Within GGA-PBEsol, the (010) surface plane of Fe₂GeO₅ (Cmcm, No. 63) (9.8-Å-thick slab) is found to have a net moment of 0.96 μB/atom. Within WC, a thin film exposing the (001) face of Fe₂Pd₈Au (around 12 Å in thickness, indices relative to the ordered structure's axes, outermost Pd exchanged for Pt) is found to have a net moment of 0.81 μB/atom.